PET-OMat-S (machine-learned potential) predicts that cubic BaNiSi [P213, No. 198] has a longitudinal speed of sound in a polycrystal of 4.063 km/s, a transverse speed of sound in a polycrystal of 2.034 km/s and an elastic Debye temperature of 238.7 K. PET-OMat-S (machine-learned potential) predicts that tetragonal TaW4 [I4/m, No. 87] has a formation energy of -0.07 eV per atom. SevenNet-0 (machine-learned potential) gives monoclinic Co2Cu5Ni5 [C2/m, No. 12] (remark: without LO-TO splitting) a highest zone-center phonon of 252 cm⁻¹. HSE06 predicts that RuRh2CoAl4 [R-3m] has a density of states within about 0.2 eV of the Fermi level of 0.133 states/eV per atom.